Q: What does harmonic transition-state theory on RPBE//rev-vdW-DF2 give for formation of cyclo[C(CCH)CHCH(O)CHCH]* and H* from cyclo[C(CCH2)CHCH(O)CHCH]* on the Ru(10-11) facet?
A: The log10 of the forward rate constant in s⁻¹ at 200 °C is 9.7, the log10 of the forward rate constant in s⁻¹ at 300 °C is 10.3, the log10 of the forward rate constant in s⁻¹ at 400 °C is 10.8 and the log10(k_rev/s⁻¹) at 300 °C, per site at unit coverages is 6.8.